Simulation summary

Calculations on GaBPAs (space group Pmm2) with GGA-PBEsol (remark: doubtful: the gap is so narrow that the bands may be crossed or inverted) yield a calculated bandgap of 0.02 eV.
Calculations on In2MgS2Se2 (space group C2, no. 5) with mTASK yield a calculated bandgap of 2.94 eV.
Calculations on NaInAs (space group P1) (on the lattice of NaInSb) with optB88-vdW yield a calculated bandgap of 0.00 eV.
With HSE, we obtain for HfPd (space group P4/nmm, no. 129) (-1.5% isotropic strain within the (110) plane) a calculated bandgap of 0.00 eV.